{"compound": "wurtzite GaN with 41.7% In on the cation sublattice", "system": "cell and ions relaxed to zero stress, one Ga28In20N48 SQS cell, single ferroelectric domain", "method": "r²SCAN+rVV10", "remark": "this method missed its lab check", "piezoelectric modulus d33 [pm/V]": 4.8, "piezoelectric modulus d31 [pm/V]": -2.4, "piezoelectric modulus d15 [pm/V]": -5.3, "d33,f of a substrate-clamped film along the c axis [pm/V]": 3.24}